First-principles data

* Co2La3 (R-3, rhombohedral): SCAN computed band gap 0.00 eV
* Cu5In3O4 (C2/m, monoclinic), at p = 20 GPa: DFT (PBE) volume 12.4 Å³/atom